Computed values

* cubic BAs (space group F-43m), -1.5% uniaxial strain along [001]: GGA-PBEsol strain energy 2.383 meV atom⁻¹, tension-positive uniaxial stress -3.667 GPa
* trigonal MgCd7SSe7 (space group P3m1), -1.5% equibiaxial strain in (0001), other strain components zero: GGA-PBEsol strain energy 4.693 meV atom⁻¹, mean biaxial stress (tension positive) -1.882 GPa
* B20 RuGe (space group P213), under uniaxial strain of +0.5% in the [110] direction: r²SCAN strain energy 0.271 meV atom⁻¹, tension-positive uniaxial stress 1.207 GPa
* ringwoodite (magnesium orthosilicate), under uniaxial strain of -3% in the [111] direction: r²SCAN strain energy 9.364 meV atom⁻¹, tension-positive uniaxial stress -10.33 GPa
* tetragonal scheelite bismuth vanadate (space group I41/a), +1.5% (110) biaxial strain: r²SCAN strain energy 3.443 meV atom⁻¹, mean biaxial stress (tension positive) 2.629 GPa
* SrBi2O6 (space group P-31m), +1.5% biaxial strain in the (10-10) plane: GGA-PBEsol strain energy 2.582 meV atom⁻¹, mean biaxial stress (tension positive) 1.703 GPa
* SrAl4O7 (space group C2/c), +2% biaxial strain in the (001) plane: r²SCAN strain energy 6.796 meV atom⁻¹, mean biaxial stress (tension positive) 4.002 GPa
* Ta8Al (space group I4/mmm), +1% biaxial strain in the (001) plane: EAM (force field) strain energy 2.221 meV atom⁻¹, mean biaxial stress (tension positive) 1.964 GPa
* orthorhombic BiGaO3 (space group Pcca), under uniaxial strain of +1.2% in the [001] direction: r²SCAN strain energy 0.445 meV atom⁻¹, tension-positive uniaxial stress 0.848 GPa
* CuPN2 (space group I-42d), +2.4% uniaxial strain along [001], other dimensions held: PET-OMat-S (machine-learned potential) strain energy 5.226 meV atom⁻¹, tension-positive uniaxial stress 7.130 GPa
* tetragonal La2Zn2AsSbO2 (space group P4mm), +2.4% equibiaxial strain in (001), other strain components zero: GGA-PBEsol strain energy 13.02 meV atom⁻¹, mean biaxial stress (tension positive) 4.202 GPa
* zinc-blende BP (space group F-43m), -2% biaxial strain in the (110) plane: BLYP strain energy 12.70 meV atom⁻¹, mean biaxial stress (tension positive) -8.580 GPa
* monoclinic SrCaO4 (space group C2), +3% equibiaxial strain in (001), other strain components zero: GGA-PBEsol strain energy 13.34 meV atom⁻¹, mean biaxial stress (tension positive) 5.267 GPa
* vulcanite CuTe (space group Pmmn), +3% biaxial strain in the (001) plane: HSE06+D3(BJ) (remark: doubtful) strain energy 12.93 meV atom⁻¹
* Al4AsSb3 (space group P3m1), -1.5% uniaxial strain along [0001]: GGA-PBEsol strain energy 2.096 meV atom⁻¹, tension-positive uniaxial stress -1.589 GPa
* monoclinic YSc2In2N5 (space group Cm), +4.5% equibiaxial strain in (001), other strain components zero: MACE-MPA-0 (machine-learned potential) strain energy 56.59 meV atom⁻¹, mean biaxial stress (tension positive) 13.86 GPa